Calculated properties

| Compound | Symmetry | System | Theory | Result |
|---|---|---|---|---|
| Co2AlSi2 | P-3m1 | Cd substituting for Al, 1 in 9 | GAM | substitution energy 2.8 eV |
| PtRh3 | Pm-3m | substitutional Fe impurity at the Rh site (FeRh), 1/24 substitution | PBEsol | density of states within about 0.4 eV of the Fermi level 1.427 states/eV per atom; spin polarisation near the Fermi level 1.37 %; largest spin moment on one atom 2.876 μB |